{"formula": "Ir8 Nb1", "sg": "I4/mmm", "case": "(1 1 0)-oriented surface, 11.6-Å-thick slab", "xc": "DFT-LDA", "remark": "doubtful: it includes the strain energy of another functional's geometry", "surface energy [J/m2]": 3.29}
{"formula": "B2NP", "sg": "Pmc21", "case": "(110) surface, 7.5 Å film", "xc": "PET-OMAD-S (machine-learned potential)", "surface energy [J/m2]": 0.65}
{"formula": "Fe1 P4 Ru1", "sg": "P2/m", "case": "(1 1 0)-oriented surface, 9.7-Å-thick slab", "xc": "SevenNet-0 (machine-learned potential)", "surface energy [J/m2]": 0.57}
{"formula": "Ag1 S1 Sc1 Se2 Sr1", "sg": "Cmcm", "case": "(1 1 0)-oriented surface, 7.7-Å-thick slab", "xc": "MS1", "remark": "doubtful: it includes the strain energy of another functional's geometry", "surface energy [J/m2]": 0.53}
{"formula": "Al1 Ga1 Ge1", "sg": "F-43m", "case": "(1 1 0)-oriented surface, 4.4-Å-thick slab", "xc": "DFT (PBEsol)", "surface energy [J/m2]": 0.80}
{"formula": "Ag1 Hg2 In1 S4", "sg": "Cm", "case": "(0 1 0)-oriented surface, 4.1-Å-thick slab", "xc": "r2SCAN meta-GGA", "surface energy [J/m2]": 0.24}
{"formula": "Mg1 Se3 Te1 Zn3", "sg": "R3m", "case": "(11-20)-oriented surface, 6.2-Å-thick slab", "xc": "HISS+SOC", "remark": "doubtful: it includes the strain energy of another functional's geometry", "surface energy [J/m2]": 0.41}
{"formula": "AcZn2VN4", "sg": "I-42m", "case": "(100) surface, 5.3 Å film", "xc": "HSE06 hybrid DFT", "surface energy [J/m2]": 1.16}
{"formula": "Cr1 Fe1 Si1", "sg": "F-43m", "case": "(1 1 0)-oriented surface, 5.6-Å-thick slab", "xc": "MS2", "remark": "doubtful: it includes the strain energy of another functional's geometry", "surface energy [J/m2]": 2.88}
{"formula": "At4 Ba4 Pb1", "sg": "C2/m", "case": "(1 1 0)-oriented surface, 9.6-Å-thick slab", "xc": "TM", "remark": "doubtful: it includes the strain energy of another functional's geometry", "surface energy [J/m2]": 0.41}
{"formula": "Pd2PtSn2", "sg": "Cmc21", "case": "(100) surface, 4.3 Å film", "xc": "HSE06 hybrid DFT", "remark": "doubtful: it includes the strain energy of another functional's geometry", "surface energy [J/m2]": 1.18}
{"formula": "Ag5 Pt2", "sg": "C2/m", "case": "(0 0 1)-oriented surface, 12.4-Å-thick slab", "xc": "MACE-MPA-0 (machine-learned potential)", "surface energy [J/m2]": 0.97}